Calculations on SiAs in I4mm with PET-OMat-S (machine-learned potential) yield an average volume per atom of 18.9 Å³ per atom. With r2SCAN+rVV10, we obtain for Hf2ZrPt3Ni3Zn3 in Imm2 an average volume per atom of 15.0 Å³ per atom. With vdW-DF3-opt1, we obtain for scandium sesquiselenide (Sc2Se3) in Pnma (+1.5% (001) biaxial strain) a strain energy of 3.852 meV atom⁻¹ and an average in-plane stress (tensile positive) of 2.069 GPa. With hybrid DFT (HSE06), we obtain for TaGaSeCl4 in C2 a calculated E_gap of 2.60 eV. With DFT-PBEsol, we obtain for Hf3TiCN3 in Pmm2 (remark: without LO-TO splitting) a highest-frequency Γ mode without LO–TO splitting of 652 1/cm. Calculations on Na2Ga2O2SSe in Pm (-2% biaxial strain in the (001) plane) with GW (G₀W₀@PBE) yield a calculated E_gap of 3.99 eV. Calculations on Ti4PAsBi2 in P2/m with rev-vdW-DF2 yield an average volume per atom of 20.0 Å³ per atom. Calculations on In2AlP2Sb in P3m1 with SCAN+rVV10 yield a calculated E_gap of 0.00 eV.